Calculated properties

triclinic In2Sb2Se3Te3 [P1] by HSE06+D3(BJ) → DOS within ~0.2 eV of EF 0.175 states/eV per atom
rhombohedral Sc4Au2CuGa intermetallic [R-3m], (11-20) surface plane, 4.7 Å film by DFT-PBEsol → DOS within ~0.2 eV of EF 0.906 states/eV per atom
CoNiCu4 [P3m1], (11-20) surface, 5.0 Å film by DFT-r2SCAN → DOS within ~0.2 eV of EF 0.583 states/eV per atom, spin polarization ratio near the Fermi energy -43.21 %, highest spin moment of any atom 2.024 μB
orthorhombic CaAuAl2 intermetallic [Cmcm], (001) surface plane, 3.5 Å film by DFT-HSE06 → DOS within ~0.2 eV of EF 0.635 states/eV per atom
monoclinic Pd3AuCu intermetallic [C2/c], (001) surface plane, 4.5 Å film by LDA (VWN) → DOS within ~0.2 eV of EF 1.584 states/eV per atom
orthorhombic Ag4Al3 intermetallic [Immm] by HSE03 → DOS within ~0.2 eV of EF 0.238 states/eV per atom
WPd4 [R-3m], (10-11) surface, 9.5 Å film by DFT-PBEsol → DOS within ~0.2 eV of EF 1.263 states/eV per atom
IrNiO4 (iridium nickel oxide), (010)-oriented slab, about 12 Å thick ({110} on the underlying tetragonal axes), with N for the outermost O by DFT-HSE06 → DOS within ~0.2 eV of EF 0.118 states/eV per atom, spin polarization ratio near the Fermi energy 26.41 %, highest spin moment of any atom 1.567 μB
tetragonal MgRu2Ge2 (magnesium ruthenium germanide) [I4/mmm] by DFT-HSE06 → DOS within ~0.2 eV of EF 0.129 states/eV per atom
rhombohedral Hf2CSn [R3m], (11-20) surface plane, 9.9 Å film by HSEsol → DOS within ~0.2 eV of EF 0.425 states/eV per atom
Pd3Cu [P63/mmc], (0001) surface, 6.7 Å film by BEEF-vdW (remark: doubtful) → DOS within ~0.2 eV of EF 1.530 states/eV per atom
AuIn [P63/mmc] by DFT-HSE06 → DOS within ~0.2 eV of EF 0.364 states/eV per atom, Fermi velocity averaged over the Fermi surface 11.99 10⁵ m/s
hexagonal Sc6MnAs2 (scandium manganese arsenide) [P-62m], (10-10) surface plane, 6.2 Å film by DFT-r2SCAN → DOS within ~0.2 eV of EF 1.130 states/eV per atom
orthorhombic Zr6FeCo5 intermetallic [Cmmm], (010) surface plane, 13.3 Å film by BEEF-vdW → DOS within ~0.2 eV of EF 0.805 states/eV per atom, spin polarization ratio near the Fermi energy 17.81 %, highest spin moment of any atom 1.066 μB
orthorhombic TiRu3Al2 intermetallic [Cmmm], (010) surface plane, 12.7 Å film by DFT-HSE06 → DOS within ~0.2 eV of EF 0.446 states/eV per atom
HfPdCu intermetallic, (110)-oriented slab, about 7 Å thick, with Co for the outermost Cu by DFT-r2SCAN → DOS within ~0.2 eV of EF 0.688 states/eV per atom, spin polarization ratio near the Fermi energy -37.04 %, highest spin moment of any atom 1.622 μB